DFT results

Task: estimate the r2SCAN result for In substituting for Ge (8-fold site) in Sr5Ge3 (space group I4/mcm) (1 in 12).
Answer: a 8.180 Å, c-axis lattice parameter 15.98 Å, average bond length at the dopant site (8 nearest neighbors) 3.584 Å and ΔV_atom/V_atom 1.662 %

Q: What does HSE06 give for the point defect Hf_Ti in a sheet of TiS₂I₂ (1 of 8 replaced)?
A: The electron affinity is 4.66 eV.